Task: estimate the r2SCAN+rVV10 result for tetrakis(dimethylamido)hafnium adsorbed on a full inhibitor layer of trimethoxy(propyl)silane (bound by Si(nPr)(OMe)3 + H* → SiC5H13O2* + CH4O; 2.5 per nm²), less one molecule per cell, on amorphous HfO₂ surface with an OH density of 6.7 nm⁻² (cell footprint 1.19 nm²) (remark: not checked against measurements; one patch of a glass that a learned potential made).
Answer: molecular adsorption energy (negative if bound) -0.93 eV

Task: estimate the CCSD(T)//ωB97X-D3(BJ) result for the gas-phase dissociative electron attachment e⁻ + BMeBr2 → BBr2 + CH3⁻ (remark: not checked against measurements).
Answer: thermochemical threshold energy at 0 K 4.38 eV

Q: What does RPBE//r2SCAN+rVV10 give for the reaction BuSH → SH* + C4H9* (BuSH = butanethiol) on bare TiN(100) (1.16 nm² cell) (remark: r2SCAN+rVV10 missed its lab check on barriers)?
A: The activation barrier (from the adsorbed state) is 0.95 eV and the transition-state energy (relative to the separated reactants) is 1.13 eV.

Task: estimate the r2SCAN+rVV10 result for the ligand transfer F* + SiBr4 → Br* + SiFBr3, which hands Br to the added Al atom (originally bonded to 5 F) on defective α-AlF₃(011̄2) surface with one AlF₃ added as an ad-unit (simulation cell with a 1.92 nm² cross-section parallel to the surface) (remark: the product has a lower form).
Answer: zero-point correction to the reaction energy (from the separated reactants to the separated products) -0.01 eV